Relaxed structures from a DFT study of an O vacancy holding one H in amorphous Ga-Sn-Zn oxide (Ga:Sn:Zn = 1:2:4)

They can include metastable forms and reference structures, such as a clean host or a free molecule. Learned potentials proposed many of the starting structures, and made any amorphous part.

A periodic cell (Ga10HO94Sn20Zn40, charge +1), relaxed in r2SCAN:
165
Lattice="12.7507 0 0 0 12.7507 0 0 0 12.7507" pbc="T T T"
O 4.254 11.968 0.032
Zn 9.215 3.438 0.074
O 7.234 6.59 0.195
Sn 9.201 6.702 0.159
O 4.046 7.248 0.42
Zn 0.751 8.743 0.372
Zn 8.159 0.421 0.577
Ga 3.755 0.839 0.699
O 0.183 2.002 0.682
Ga 5.583 10.831 0.71
O 10.948 7.53 0.823
O 2.507 4.179 0.898
O 2.168 9.954 0.914
Zn 10.86 11.208 0.888
O 10.02 4.997 1.01
Zn 0.819 0.147 1.06
Zn 6.405 3.241 1.066
Sn 4.119 5.377 1.079
O 7.136 9.454 1.201
O 10.141 2.204 1.306
Sn 12.012 5.798 1.342
O 5.012 1.86 1.483
Zn 3.436 8.637 1.562
O 6.702 12.078 1.569
O 0.794 7.084 1.675
O 7.539 1.842 1.852
Zn 6.82 7.54 1.884
O 2.477 0.41 1.981
O 12.362 11.783 1.977
O 9.342 12.481 2.022
O 5.724 4.694 2.057
O 4.65 10.103 2.126
O 9.965 9.883 2.224
Zn 11.893 2.432 2.314
O 8.753 7.081 2.339
Sn 8.21 10.808 2.329
O 12.583 4.239 2.612
Zn 3.18 11.324 2.646
Zn 9.154 5.213 2.83
Zn 1.86 4.399 2.887
O 3.417 5.606 2.936
Sn 6.046 0.855 2.982
Sn 10.396 8.15 3.039
Sn 9.133 1.604 3.105
O 11.062 6.194 3.34
O 12.333 8.923 3.295
O 3.007 8.271 3.437
Ga 12.736 10.801 3.453
O 8.726 3.598 3.646
O 5.954 7.648 3.594
Sn 1.159 7.671 3.624
O 4.475 12.653 3.677
Zn 2.964 1.154 3.804
Zn 4.681 4.163 3.75
Zn 5.603 9.64 3.779
O 10.982 1.706 3.906
O 7.389 10.374 4.039
O 1.804 10.858 3.962
O 2.84 3.189 4.144
Zn 4.198 6.911 4.14
O 7.694 0.487 4.202
O 5.681 2.511 4.183
O 1.068 5.836 4.366
Sn 12.056 4.981 4.718
O 9.921 8.572 4.946
O 11.914 11.369 4.971
Zn 6.731 6.928 5.227
O 4.869 5.439 5.346
O 4.459 9.984 5.268
O 1.946 1.034 5.445
Zn 8.636 4.331 5.431
O 0.102 3.285 5.459
O 1.369 8.394 5.544
Zn 7.712 11.64 5.495
O 8.468 6.266 5.606
Ga 11.011 2.179 5.717
Sn 2.529 10.014 5.718
O 10.521 4.016 5.803
Zn 0.533 12.505 5.819
Ga 5.694 2.428 5.939
Zn 10.766 10.165 5.864
Sn 2.013 2.944 6.01
O 9.339 1.477 6.333
O 11.732 6.24 6.31
O 7.12 3.635 6.507
Sn 9.891 7.376 6.607
O 5.747 7.769 6.652
O 11.871 0.815 6.777
O 9.234 11.05 6.806
O 4.141 2.939 6.851
Zn 0.313 7.574 6.889
O 6.643 10.795 6.901
O 1.59 11.301 6.871
Ga 4.206 5.116 7.049
Ga 5.257 9.577 6.959
O 11.39 8.753 7.142
O 2.341 4.779 7.185
O 6.062 1.212 7.285
H 6.95 4.226 7.255
Zn 10.066 12.678 7.314
Zn 7.946 1.914 7.508
O 3.463 9.567 7.606
Zn 11.229 4.751 7.731
O 1.294 2.504 7.942
O 9.779 5.979 8.136
Ga 7.89 10.105 8.103
O 8.796 8.41 8.151
Ga 12.473 1.589 8.331
O 11.191 2.917 8.48
Sn 4.554 1.649 8.601
Sn 5.604 7.037 8.588
O 1.072 7.675 8.643
Zn 2.387 11.248 8.622
O 6.183 9.077 8.798
Zn 11.99 9.276 8.862
O 3.079 0.378 9.075
Sn 1.755 4.117 9.106
O 10.03 0.489 9.221
O 8.168 2.788 9.188
O 12.534 5.047 9.317
Zn 2.548 8.763 9.27
O 3.658 3.218 9.498
O 0.745 10.339 9.505
O 0.234 0.405 9.635
Ga 9.865 2.293 9.591
O 7.918 11.19 9.621
Sn 9.114 7.022 9.693
O 7.133 6.358 9.789
O 4.231 7.712 9.942
O 10.835 10.569 10.01
O 11.355 7.697 10.134
O 5.692 1.143 10.162
Sn 0.435 6.737 10.311
Zn 5.045 9.585 10.263
O 3.305 10.384 10.273
O 2.18 5.554 10.395
Sn 1.915 1.07 10.582
Zn 6.455 12.164 10.615
O 1.091 2.898 10.665
Sn 9.467 11.94 10.686
Zn 7.187 2.241 10.766
Zn 11.267 4.576 10.884
Sn 12.546 11.416 10.866
O 9.607 5.667 11.143
O 10.416 2.864 11.268
Zn 3.926 3.414 11.413
Zn 3.284 6.881 11.411
O 8.988 8.226 11.412
O 8.062 0.544 11.458
Zn 6.669 5.409 11.5
O 1.491 7.882 11.518
Zn 10.788 9.046 11.519
O 6.112 10.485 11.653
O 11.144 12.578 11.839
O 4.803 4.945 11.925
O 1.376 12.322 11.872
O 3.191 1.763 11.962
O 7.39 3.586 12.146
Zn 7.778 9.575 12.064
Zn 2.807 10.799 12.07
O 12.565 5.184 12.242
O 12.171 10.032 12.389
O 9.18 10.891 12.416
Zn 11.292 1.594 12.497
Zn 1.088 3.573 12.54

A periodic cell (Ga10HO94Sn20Zn40, charge +1), relaxed in HSE06:
165
Lattice="12.7507 0 0 0 12.7507 0 0 0 12.7507" pbc="T T T"
O 4.251 11.957 0.038
Zn 9.22 3.446 0.07
O 7.263 6.597 0.197
Sn 9.219 6.706 0.155
Zn 0.737 8.735 0.347
O 4.022 7.218 0.418
Zn 8.155 0.416 0.588
Ga 3.757 0.828 0.699
O 0.168 1.978 0.704
Ga 5.588 10.835 0.711
O 10.948 7.517 0.838
O 2.516 4.158 0.907
O 2.167 9.925 0.872
Zn 10.867 11.182 0.891
O 10.013 5.006 1.01
Zn 0.823 0.131 1.071
Zn 6.394 3.23 1.066
Sn 4.107 5.361 1.081
O 7.149 9.468 1.205
O 10.125 2.202 1.315
Sn 12.005 5.794 1.363
O 5.021 1.831 1.483
Zn 3.428 8.631 1.55
O 6.703 12.072 1.579
O 0.774 7.08 1.686
O 7.534 1.837 1.862
Zn 6.853 7.555 1.891
O 2.484 0.403 1.982
O 12.371 11.754 1.981
O 9.335 12.474 2.032
O 5.702 4.681 2.052
O 4.653 10.092 2.112
O 9.954 9.87 2.233
Zn 11.873 2.44 2.324
O 8.769 7.084 2.343
Sn 8.216 10.811 2.329
O 12.571 4.243 2.634
Zn 3.201 11.327 2.655
Zn 9.164 5.209 2.826
Zn 1.857 4.402 2.899
O 3.414 5.6 2.931
Sn 6.05 0.852 2.986
Sn 10.397 8.144 3.042
Sn 9.12 1.607 3.105
O 11.06 6.19 3.347
O 12.328 8.913 3.306
O 2.999 8.258 3.422
Ga 12.746 10.788 3.462
O 8.725 3.595 3.65
O 5.965 7.642 3.595
Sn 1.157 7.675 3.615
O 4.485 12.655 3.677
Zn 2.97 1.158 3.813
Zn 4.678 4.159 3.754
Zn 5.609 9.634 3.766
O 10.954 1.705 3.915
O 7.393 10.382 4.028
O 1.815 10.842 3.956
Zn 4.205 6.906 4.12
O 7.695 0.494 4.196
O 5.661 2.49 4.193
O 2.835 3.196 4.16
O 1.049 5.857 4.368
Sn 12.056 4.987 4.724
O 9.923 8.553 4.945
O 11.934 11.353 4.981
Zn 6.732 6.923 5.234
O 4.464 9.969 5.261
O 1.934 1.056 5.445
Zn 8.638 4.328 5.438
O 4.869 5.436 5.35
O 0.11 3.311 5.47
O 1.38 8.409 5.525
Zn 7.715 11.628 5.495
O 8.471 6.264 5.628
Ga 10.99 2.178 5.721
Sn 2.544 10.012 5.705
O 10.53 4.016 5.799
Zn 0.538 12.506 5.833
Ga 5.675 2.426 5.946
Zn 10.75 10.162 5.853
Sn 2.009 2.953 6.013
O 11.719 6.244 6.305
O 9.331 1.49 6.364
O 7.104 3.632 6.508
Sn 9.89 7.375 6.612
O 5.76 7.76 6.668
O 11.871 0.829 6.781
O 9.235 11.058 6.805
O 4.13 2.934 6.858
Zn 0.3 7.596 6.851
Ga 5.265 9.563 6.949
O 6.647 10.779 6.905
O 1.641 11.313 6.85
Ga 4.208 5.122 7.051
O 11.38 8.753 7.136
H 6.914 4.242 7.228
O 2.352 4.773 7.192
O 6.042 1.223 7.299
Zn 10.059 12.689 7.33
Zn 7.925 1.935 7.528
O 3.477 9.556 7.58
Zn 11.225 4.755 7.735
O 1.292 2.524 7.943
O 9.787 5.996 8.143
Ga 7.891 10.1 8.108
O 8.801 8.408 8.156
Ga 12.478 1.607 8.327
O 11.195 2.924 8.493
Sn 4.546 1.657 8.61
Sn 5.615 7.033 8.591
O 1.075 7.716 8.604
Zn 2.384 11.256 8.623
O 6.188 9.065 8.802
Zn 11.99 9.303 8.847
O 3.071 0.403 9.086
Sn 1.767 4.117 9.105
O 10.018 0.495 9.236
O 8.182 2.793 9.205
Zn 2.601 8.742 9.213
O 12.543 5.055 9.324
O 3.672 3.234 9.488
O 0.725 10.39 9.489
Ga 9.876 2.297 9.601
O 7.927 11.189 9.622
O 0.225 0.443 9.65
Sn 9.105 7.022 9.693
O 7.135 6.359 9.787
O 4.242 7.696 9.937
O 10.831 10.591 10.001
O 5.693 1.147 10.149
O 11.368 7.707 10.111
Sn 0.444 6.766 10.239
O 3.306 10.367 10.248
O 2.176 5.582 10.343
Zn 5.051 9.573 10.267
Sn 1.908 1.075 10.59
Zn 6.466 12.168 10.612
O 1.139 2.914 10.675
Sn 9.465 11.945 10.689
Zn 7.193 2.236 10.768
Zn 11.285 4.592 10.911
Sn 12.534 11.435 10.861
O 9.624 5.689 11.143
O 10.425 2.872 11.272
Zn 3.908 3.406 11.408
Zn 3.262 6.886 11.408
O 8.993 8.222 11.404
O 8.063 0.535 11.465
Zn 6.666 5.409 11.521
O 1.46 7.855 11.502
Zn 10.783 9.064 11.475
O 6.112 10.484 11.655
O 11.138 12.582 11.83
O 4.805 4.919 11.946
O 1.367 12.325 11.858
O 3.197 1.741 11.958
Zn 2.805 10.805 12.047
Zn 7.786 9.58 12.067
O 7.39 3.579 12.154
O 12.554 5.13 12.306
O 12.163 10.04 12.363
O 9.191 10.89 12.404
Zn 11.279 1.593 12.507
Zn 1.07 3.556 12.576

A periodic cell (Ga10HO94Sn20Zn40, charge +1), relaxed in r2SCAN:
165
Lattice="12.7507 0 0 0 12.7507 0 0 0 12.7507" pbc="T T T"
O 4.264 11.936 0.037
Zn 9.235 3.429 0.082
O 7.243 6.607 0.186
Sn 9.211 6.704 0.159
O 4.192 7.345 0.504
Zn 0.666 8.709 0.492
Zn 8.198 0.441 0.565
Ga 3.767 0.837 0.656
O 0.197 2.009 0.687
Ga 5.626 10.838 0.729
O 2.476 4.203 0.837
O 10.979 7.529 0.804
Zn 10.877 11.204 0.876
Zn 0.843 0.18 1.031
O 10.031 5.001 1.01
Sn 4.084 5.404 0.992
Zn 6.39 3.258 1.051
O 2.115 9.867 1.063
O 7.166 9.485 1.213
O 10.154 2.183 1.291
Sn 12.017 5.773 1.321
O 5.039 1.833 1.427
O 6.737 12.089 1.566
O 0.807 7.026 1.717
Zn 3.465 8.637 1.723
O 7.55 1.853 1.835
Zn 6.805 7.542 1.874
O 12.397 11.777 1.909
O 2.501 0.411 1.95
O 5.664 4.703 2.019
O 9.355 12.481 2.022
O 9.967 9.884 2.22
O 4.684 10.119 2.155
Zn 11.896 2.422 2.313
O 8.764 7.097 2.319
Sn 8.224 10.831 2.393
O 12.572 4.233 2.603
Zn 3.204 11.35 2.654
Zn 1.848 4.414 2.835
Zn 9.162 5.237 2.862
O 3.368 5.664 2.852
Sn 6.047 0.853 2.95
Sn 10.408 8.151 3.034
Sn 9.127 1.631 3.106
O 11.069 6.2 3.331
O 12.363 8.901 3.251
Ga 0.007 10.775 3.375
O 8.731 3.611 3.641
O 5.951 7.653 3.593
O 3.009 8.282 3.575
Zn 4.653 4.15 3.684
Sn 1.161 7.62 3.658
O 4.489 12.62 3.651
Zn 3.024 1.177 3.774
Zn 5.591 9.629 3.843
O 10.978 1.71 3.9
O 1.81 10.852 3.927
O 5.553 2.451 4.121
O 2.798 3.192 4.089
Zn 4.206 6.861 4.143
O 7.37 10.391 4.085
O 7.682 0.493 4.195
O 1.062 5.795 4.401
Sn 12.028 4.969 4.715
O 11.853 11.387 4.827
O 9.966 8.593 4.94
Zn 6.737 6.914 5.231
O 4.841 5.387 5.282
O 1.954 1.003 5.391
O 4.465 9.972 5.361
O 0.067 3.268 5.46
Zn 8.513 4.308 5.476
O 8.504 6.295 5.524
Zn 7.622 11.686 5.528
O 1.339 8.368 5.576
Zn 0.467 12.54 5.64
Ga 10.989 2.207 5.71
Sn 2.51 9.987 5.663
O 10.476 4.043 5.789
Zn 10.858 10.159 5.846
Ga 5.806 2.45 5.881
Sn 1.998 2.915 5.96
O 9.327 1.534 6.341
O 11.722 6.237 6.307
O 7.037 3.654 6.473
Sn 9.895 7.374 6.584
O 5.695 7.724 6.638
O 11.852 0.785 6.711
O 9.275 11.075 6.746
O 1.362 11.206 6.705
O 4.169 2.885 6.803
Zn 0.301 7.529 6.917
Ga 4.274 4.92 6.982
O 6.67 10.702 6.983
Ga 5.235 9.524 7.075
O 6.094 1.134 7.208
O 2.352 4.687 7.153
O 11.389 8.761 7.164
Zn 10.025 12.738 7.266
Zn 7.948 2.233 7.459
Zn 11.168 4.718 7.708
O 3.405 9.765 7.697
O 1.28 2.391 7.882
Ga 8.114 10.177 8.005
O 9.766 5.996 8.125
O 8.763 8.412 8.131
Ga 12.452 1.489 8.295
O 11.218 2.867 8.45
Zn 2.167 11.427 8.375
Sn 4.624 1.551 8.511
Sn 5.583 6.829 8.509
O 1.031 7.675 8.694
O 5.914 8.861 8.864
Zn 12.102 9.18 8.894
Sn 1.659 4.011 9.032
O 3.206 0.19 9.075
O 10.145 0.462 9.193
O 8.233 2.8 9.241
Zn 2.501 8.859 9.215
O 12.488 5.008 9.288
O 0.386 0.276 9.508
O 3.513 2.949 9.487
O 0.959 10.308 9.532
Ga 9.908 2.255 9.591
O 8.031 11.133 9.597
Sn 9.088 7.016 9.688
H 3.317 6.343 9.811
O 7.116 6.357 9.801
O 3.915 7.165 9.763
O 10.981 10.553 9.953
O 5.749 1.132 10.121
O 11.386 7.647 10.152
O 2.191 5.427 10.285
Sn 0.46 6.629 10.353
Zn 5.212 9.642 10.365
Sn 2.018 1.071 10.493
O 1.002 2.802 10.62
Zn 6.609 12.21 10.556
Sn 9.589 11.918 10.654
Zn 7.216 2.25 10.768
Zn 11.22 4.572 10.862
O 3.418 9.607 10.877
Sn 12.652 11.386 10.856
O 9.578 5.659 11.14
O 10.438 2.847 11.268
Zn 3.906 3.445 11.323
O 8.169 0.53 11.432
O 9.015 8.228 11.401
Zn 6.7 5.389 11.504
Zn 10.849 9.011 11.506
Zn 3.292 7.754 11.632
O 1.357 7.765 11.663
O 6.247 10.59 11.667
O 1.476 12.307 11.825
O 11.252 12.59 11.774
O 3.188 1.782 11.947
O 4.866 4.873 11.93
Zn 7.869 9.599 12.112
O 7.423 3.574 12.156
O 12.558 5.168 12.197
Zn 2.773 10.787 12.262
O 12.219 10.028 12.37
O 9.318 10.862 12.363
Zn 11.321 1.592 12.486
Zn 1.094 3.536 12.475

A periodic cell (Ga10HO94Sn20Zn40, charge +1), relaxed in HSE06:
165
Lattice="12.7507 0 0 0 12.7507 0 0 0 12.7507" pbc="T T T"
Zn 9.239 3.437 0.073
O 4.256 11.913 0.057
O 7.268 6.61 0.191
Sn 9.225 6.706 0.152
O 4.159 7.314 0.493
Zn 0.653 8.695 0.467
Zn 8.191 0.44 0.578
Ga 3.771 0.821 0.655
O 0.181 1.993 0.695
Ga 5.634 10.836 0.734
O 2.494 4.179 0.835
O 10.973 7.518 0.818
Zn 10.885 11.171 0.877
Zn 6.378 3.245 1.046
O 10.027 5.008 1.007
Sn 4.079 5.389 0.996
O 2.106 9.837 1.045
Zn 0.838 0.173 1.052
O 7.181 9.497 1.214
O 10.136 2.179 1.296
Sn 12.008 5.774 1.336
O 5.048 1.802 1.425
O 6.738 12.083 1.577
O 0.785 7.024 1.729
Zn 3.461 8.626 1.712
O 7.544 1.847 1.847
O 2.506 0.409 1.948
Zn 6.839 7.556 1.886
O 12.402 11.748 1.914
O 5.646 4.685 2.017
O 9.347 12.472 2.026
O 4.688 10.102 2.146
O 9.956 9.872 2.234
Zn 11.872 2.439 2.314
O 8.779 7.096 2.321
Sn 8.227 10.832 2.394
O 12.565 4.242 2.613
Zn 3.219 11.348 2.654
Zn 1.845 4.416 2.837
O 3.362 5.657 2.844
Zn 9.174 5.228 2.852
Sn 6.05 0.848 2.955
Sn 10.406 8.142 3.038
Sn 9.115 1.632 3.107
O 11.063 6.195 3.338
O 12.354 8.891 3.268
Ga 0.015 10.762 3.385
O 8.733 3.606 3.64
O 5.96 7.647 3.595
O 3.002 8.267 3.561
O 4.497 12.618 3.645
Zn 4.653 4.143 3.689
Sn 1.159 7.63 3.65
Zn 3.034 1.182 3.78
Zn 5.592 9.62 3.841
O 10.953 1.712 3.903
O 1.82 10.835 3.921
O 5.536 2.427 4.13
O 2.795 3.203 4.098
Zn 4.21 6.853 4.123
O 7.371 10.398 4.073
O 7.685 0.496 4.187
O 1.041 5.822 4.403
Sn 12.028 4.979 4.722
O 11.875 11.374 4.839
O 9.963 8.573 4.938
Zn 6.724 6.903 5.245
O 4.851 5.388 5.282
O 1.944 1.032 5.385
O 4.463 9.954 5.367
O 0.074 3.292 5.463
Zn 8.516 4.311 5.474
Zn 7.627 11.669 5.527
O 8.499 6.298 5.555
O 1.353 8.389 5.562
Ga 10.975 2.21 5.709
Sn 2.52 9.995 5.656
Zn 0.471 12.549 5.651
O 10.486 4.045 5.783
Zn 10.837 10.155 5.83
Ga 5.79 2.45 5.888
Sn 1.996 2.932 5.958
O 11.71 6.242 6.305
O 9.328 1.543 6.364
O 7.035 3.642 6.46
Sn 9.893 7.372 6.592
O 11.858 0.807 6.716
O 5.696 7.722 6.654
O 9.275 11.086 6.75
O 1.417 11.237 6.691
O 4.162 2.897 6.798
Zn 0.291 7.55 6.882
Ga 4.278 4.919 6.977
O 6.676 10.687 6.992
O 2.36 4.689 7.148
Ga 5.239 9.516 7.084
O 6.064 1.151 7.227
O 11.378 8.761 7.154
Zn 10.032 12.749 7.281
Zn 7.932 2.239 7.469
Zn 11.171 4.724 7.714
O 3.416 9.785 7.701
O 1.293 2.416 7.885
Ga 8.124 10.178 8.007
O 9.774 6.013 8.136
O 8.77 8.413 8.138
Ga 12.469 1.516 8.289
Zn 2.204 11.435 8.371
Sn 4.617 1.584 8.529
O 11.225 2.873 8.463
Sn 5.578 6.823 8.508
O 1.021 7.711 8.665
O 5.901 8.844 8.873
Zn 12.103 9.197 8.878
Sn 1.697 4.019 9.031
O 3.184 0.249 9.079
O 10.129 0.464 9.206
O 8.247 2.796 9.248
Zn 2.509 8.867 9.205
O 12.5 5.007 9.296
O 0.363 0.313 9.533
O 3.582 3.04 9.458
O 0.959 10.346 9.521
Ga 9.918 2.256 9.595
O 8.045 11.132 9.598
Sn 9.068 7.01 9.686
O 3.914 7.164 9.747
H 3.311 6.354 9.788
O 7.11 6.351 9.794
O 10.984 10.571 9.938
O 5.752 1.131 10.112
O 11.392 7.654 10.135
O 2.177 5.465 10.247
Sn 0.454 6.651 10.292
Zn 5.206 9.615 10.384
Sn 1.995 1.055 10.519
O 1.076 2.822 10.625
Zn 6.62 12.209 10.551
Sn 9.591 11.921 10.655
Zn 7.226 2.24 10.765
Sn 12.643 11.393 10.847
Zn 11.234 4.585 10.882
O 3.409 9.584 10.881
O 9.587 5.676 11.139
O 10.447 2.851 11.268
Zn 3.903 3.43 11.33
O 8.174 0.515 11.442
O 9.011 8.217 11.389
Zn 6.695 5.391 11.521
Zn 10.833 9.03 11.463
O 1.325 7.738 11.643
Zn 3.257 7.725 11.624
O 6.242 10.587 11.667
O 1.463 12.297 11.823
O 11.249 12.585 11.767
O 3.219 1.741 11.922
O 4.868 4.851 11.952
Zn 7.873 9.602 12.109
O 7.421 3.564 12.16
O 12.546 5.135 12.246
O 12.215 10.027 12.341
Zn 2.767 10.774 12.261
O 9.34 10.841 12.339
Zn 11.303 1.583 12.493
Zn 1.071 3.54 12.502

A periodic cell (Ga10HO94Sn20Zn40, charge +1), relaxed in r2SCAN:
165
Lattice="12.7507 0 0 0 12.7507 0 0 0 12.7507" pbc="T T T"
Zn 9.255 3.441 0.117
O 7.26 6.663 0.178
Sn 9.236 6.697 0.187
Zn 0.745 8.644 0.338
O 4.046 7.164 0.372
Zn 8.17 0.467 0.554
Ga 3.777 0.807 0.635
Ga 5.625 10.836 0.688
O 0.223 1.998 0.797
O 10.989 7.527 0.859
O 2.168 9.884 0.874
Zn 10.899 11.273 0.897
Zn 0.879 0.179 1.048
Zn 6.415 3.185 1.024
O 10.033 5.006 1.07
Sn 4.054 5.292 1.056
O 2.426 4.137 1.154
O 7.186 9.468 1.213
O 5.036 1.803 1.44
O 10.178 2.23 1.359
Sn 12.026 5.746 1.389
Zn 3.452 8.526 1.472
O 6.719 12.091 1.543
O 0.811 7.045 1.691
O 7.537 1.841 1.864
O 5.792 4.732 1.923
Zn 6.849 7.566 1.912
O 2.579 0.249 1.959
O 4.664 10.011 2.034
O 12.415 11.819 1.976
O 9.351 12.53 2.031
O 10.007 9.923 2.213
O 8.765 7.102 2.338
Sn 8.253 10.849 2.302
Zn 2.994 11.041 2.309
Zn 11.919 2.406 2.413
O 12.559 4.23 2.751
Zn 9.15 5.245 2.889
Sn 6.027 0.846 2.97
O 3.556 5.609 2.976
Sn 10.407 8.173 3.008
Sn 9.118 1.659 3.119
Zn 1.898 4.511 3.081
O 12.342 8.961 3.254
O 11.071 6.238 3.358
O 2.931 8.325 3.353
Ga 12.734 10.823 3.442
Sn 1.109 7.684 3.618
O 8.666 3.632 3.655
Zn 5.007 4.292 3.653
O 6.027 7.718 3.656
Zn 5.634 9.789 3.723
O 4.678 12.396 3.756
Zn 2.971 0.399 3.946
O 1.843 10.944 3.93
O 10.936 1.697 3.968
Zn 4.241 7.079 4.011
O 7.421 10.457 4.016
O 5.411 2.461 4.115
O 7.658 0.589 4.236
O 1.024 5.887 4.426
O 2.782 3.722 4.712
Sn 11.994 4.987 4.741
O 9.919 8.57 4.926
O 11.864 11.318 4.946
O 1.693 0.975 5.155
O 4.458 9.72 5.232
O 4.943 5.572 5.301
Zn 6.65 6.877 5.333
O 12.686 3.249 5.528
Zn 8.461 4.296 5.503
O 1.325 8.451 5.524
Zn 7.656 11.756 5.468
O 8.43 6.285 5.596
Sn 2.542 10.015 5.671
Ga 10.925 2.221 5.768
O 10.411 4.08 5.808
Zn 10.689 10.161 5.843
Ga 5.719 2.384 5.881
Zn 0.376 12.434 5.879
Sn 1.758 2.698 6.087
Ga 3.656 4.647 6.147
O 11.705 6.268 6.316
O 9.29 1.538 6.413
O 6.947 3.616 6.421
Sn 9.838 7.365 6.587
O 11.804 0.792 6.809
O 4.038 2.75 6.788
O 6.661 10.739 6.804
O 9.221 11.097 6.803
O 1.66 11.36 6.793
Zn 0.258 7.618 6.869
O 5.781 7.704 6.907
Ga 5.254 9.582 6.942
O 6.055 1.097 7.195
O 2.179 4.68 7.226
O 11.308 8.772 7.17
Zn 9.944 0.001 7.378
Zn 7.87 2.251 7.472
O 3.489 9.625 7.588
Zn 11.189 4.74 7.723
O 1.154 2.375 7.989
O 9.796 6.014 8.144
Ga 7.96 10.224 8.061
O 8.652 8.381 8.178
Ga 12.297 1.488 8.442
Sn 4.565 1.482 8.493
O 11.166 2.952 8.52
O 1.136 7.714 8.567
Zn 2.332 11.187 8.616
Sn 6.122 7.44 8.825
Zn 11.96 9.38 8.839
O 6.236 9.418 8.915
O 3.103 0.207 9.041
Sn 1.679 4.04 9.128
O 8.205 2.808 9.236
Zn 2.719 8.625 9.161
O 10.235 0.549 9.274
O 12.522 5.075 9.33
O 3.358 2.819 9.494
O 0.72 10.382 9.47
O 8.059 11.322 9.553
O 0.306 0.399 9.684
Ga 9.857 2.335 9.669
Sn 9.343 7.05 9.756
O 7.322 6.381 9.93
O 4.426 7.628 9.871
O 5.657 0.992 10.094
O 11.407 7.758 10.097
O 10.871 10.613 10.068
H 5.799 3.543 10.171
Sn 0.509 6.772 10.218
O 2.225 5.564 10.253
O 3.228 10.209 10.289
Zn 5.014 9.734 10.373
Sn 2.039 1.169 10.505
Zn 6.578 12.17 10.562
Zn 7.016 2.382 10.672
O 0.984 2.895 10.73
Sn 9.541 12.024 10.73
Sn 12.619 11.471 10.891
Zn 11.399 4.531 10.959
Zn 4.424 3.219 11.109
O 9.765 5.693 11.197
O 10.467 2.869 11.33
Zn 3.416 6.72 11.315
O 8.111 0.634 11.431
O 9.088 8.255 11.447
O 1.552 7.808 11.51
Zn 6.63 5.36 11.616
Zn 10.852 9.106 11.552
O 6.224 10.51 11.655
O 4.686 4.946 11.905
O 1.473 12.38 11.859
O 11.213 12.602 11.911
O 3.252 1.86 11.977
Zn 2.77 10.799 12.034
Zn 7.861 9.574 12.103
O 7.463 3.615 12.202
O 12.639 5.096 12.35
O 12.258 10.051 12.4
O 9.206 10.952 12.441
Zn 11.356 1.635 12.56
Zn 1.201 3.504 12.609
O 4.26 11.913 12.73
